Calculated properties

Na2KH3 [P-3m1] / r2SCAN / ⟨q_Bader⟩(K): 0.76 e / ⟨q_Bader⟩(Na): 0.84 e / ⟨q_Bader⟩(H): -0.81 e
yttrium sulfate [Pbcn] / r2SCAN / formation enthalpy: -2.32 eV per atom; vs measured: Y2(SO4)3 (phase not stated): formation enthalpy -3952 kJ/mol (298 K)
Zn3Ti2Hf3 [Immm] / r2SCAN / worst-axis resistivity scaling figure of merit ρ0 × λ: 76.7 ×10⁻¹⁶ Ω m² / transport spin polarization: 10 %
TiCs2Po3O12 [R-3m] / r2SCAN / average volume per atom: 16.5 Å3/atom